DFT results

Crystal & Space group & System & Method & Remark & Result \\
\hline
c-Si & - & nearest-neighbor N_Si–Zn_Si pair, charge -1, C3v symmetry, local vibrational mode: the only one, 2-fold degenerate & RPBE at r²SCAN's lattice & - & harmonic wavenumber (64-site cell, one k-point) 599 cm-1 \\
α-quartz SiO2 & P3_221 & nearest-neighbor C_O–Ge_Si pair, charge -2, C1 symmetry, local vibrational mode: the only one, in a phonon gap & HSE06 at r²SCAN's lattice & its lab check passed, but had no case like this & harmonic wavenumber 995 cm-1 \\
Ge(100)-2×1 saturated with one OH and one H per dimer (OH groups aligned on one side of the row) & - & band of the C-C stretch of CH3 bonded to C (mixed with the N-C stretch of CH3 bonded to N; the higher in wavenumber of 2 such; one mode per cell) at the reacting site after the step O-H* + Hf(NEtMe)4 → O-Hf(NEtMe)3* + HNEtMe, cell area 1.3 nm² & r²SCAN+rVV10 & the product may have lower forms & harmonic wavenumber 1044 cm-1 \\
(0001) surface of β-Si3N4 bearing 6.0 NH2 and 6.0 NH per square nanometer & - & band of the symmetric N-H stretch of NH2 bonded to Si (2 modes per cell) at the reacting site after the step N-H* + Hf(NMe2)4 → N-Hf(NMe2)3* + HNMe2, cell area 1.5 nm² & rev-vdW-DF2 & such values missed their lab check in r2SCAN+rVV10; the product may have lower forms & harmonic wavenumber (intensity-weighted mean) 3395 cm-1 \\